{"compound": "Au3 Pd3 V2", "space_group": "Fmmm, No. 69", "method": "hybrid DFT (HSE06)", "calculated energy gap [eV]": 0.00}
{"compound": "Co6 Nb5 Ti1", "space_group": "Immm, No. 71", "method": "DFT (r2SCAN)", "calculated energy gap [eV]": 0.00}
{"compound": "Ag1 Sn5", "space_group": "Cmmm, No. 65", "system": "(010) surface, 7.3 Å slab", "method": "MS-B86bl", "calculated energy gap [eV]": 0.00}
{"compound": "Al4 Rh5 Zr1", "system": "thin (101)-oriented layer, ~9 Å thick, indexed on the ordered crystal's axes, outermost Al replaced by Mg", "method": "hybrid DFT (HSE06)", "calculated energy gap [eV]": 0.00}